CuMn3N (P-4m2, no. 115) by PBEsol+SOC => near-Fermi-level density of states (DOS, window half-width ≈ 0.4 eV) 0.849 states/eV per atom, maximum spin magnetic moment on a single atom 2.459 μ_B, highest atom-resolved orbital moment mL in absolute value 0.018 μ_B [observed: CuMn3N (tetragonal, P4/mmm): ordered moment 2.85 μB (for Mn, Mn I and II sites, approximate)]